First-principles data

a-SiO2 with an OH site density of 4.1 sites/nm², reaction O-H* + RuO4 → O-RuO3(OH)*, 1.45 nm² supercell; rev-vdW-DF2//r2SCAN+rVV10 (remark: r2SCAN+rVV10 missed its lab check on barriers; one patch of a glass that a learned potential made; the slab has a lower form); reaction barrier from the adsorbed state: 1.20 eV; TS energy relative to separated reactants: 0.71 eV
unpassivated, adsorbate-free p(2x2) Si0.5Ge0.5(100) with buckled surface dimers, reaction B2H6 → B2H5* + H*, 1.22 nm² supercell; optB88-vdW//r2SCAN+rVV10 (remark: r2SCAN+rVV10 missed its lab check on barriers; a lower path may exist; one random arrangement of the alloy; other bonds change too); reaction barrier from the adsorbed state: 0.23 eV; TS energy relative to separated reactants: -0.17 eV
aminated m-HfO2(001) (3.8 bridging NH2/nm², 3.8 bridging OH/nm²), etch step *Hf + *NH2 + HCl(g) → *Hf-Cl + NH3(g) (HCl turning NH2 into NH3), 1.06 nm² surface cell; r2SCAN+rVV10 (remark: not checked against measurements; no saddle was found; the barrier from the intact adsorbed state is unknown; the surface is metastable, as it has a lower form); energy barrier from the start of the reaction path: 0.00 eV
otherwise H-covered Si(001)-2×1 with rebonded SB steps, reaction GeCl4(g) → GeCl3* + Cl* (dissociative adsorption) at two neighbouring rebonded atoms at a step's foot (bare Si and bare Si), 4.73 nm² cell; RPBE//r2SCAN+rVV10 (remark: r2SCAN+rVV10 missed its lab check on barriers; a lower path may exist); energy barrier measured from the adsorbed state: 0.26 eV; transition state energy with respect to the isolated reactants: 0.49 eV; backward reaction barrier: 3.00 eV; maximum uphill energy along the reaction pathway, from any state to any later one: 0.49 eV
AlN(0001) with a mixed 3:1 NH2:NH3 termination, one group on every top Al atom, reaction NH2* + EtOH → OEt* + NH3 (EtOH = ethanol), 1.00 nm² supercell; HSE06-D3(BJ)//r2SCAN+rVV10 (remark: r2SCAN+rVV10 missed its lab check on barriers; an unconfirmed saddle; the polar slab has an unscreened field); reaction barrier from the adsorbed state: 2.79 eV; TS energy relative to separated reactants: 2.34 eV
bare TiN(100) slab, reaction Ru(PhEt)(Et-chd) → Ru(PhEt)* + Et-chd* (Ru(PhEt)(Et-chd) = (1-ethyl-1,4-cyclohexadiene)(ethylbenzene)ruthenium) at a full inhibitor layer of acetic acid (bound by AcOH → C2H3O2* + ½ H2; 5.6 per nm²), 1.78 nm² supercell; rev-vdW-DF2//r2SCAN+rVV10 (remark: not checked against measurements; a structure isn't fully relaxed; from a constrained structure, not a true saddle; its electronic state is in doubt); reaction barrier from the adsorbed state: 5.31 eV